Crystal, Space group, Theory, Result
BaFeNiAl9, "P-6m2, hexagonal", DFT-PBEsol, density of states within about 0.4 eV of the Fermi level 0.274 states/eV per atom; energy of mixing from BaFe2Al9 and BaNi2Al9 in the P6/mmm structure -27.73 meV/atom
NbWC2, P4/mmm, DFT-r2SCAN, density of states within about 0.4 eV of the Fermi level 0.388 states/eV per atom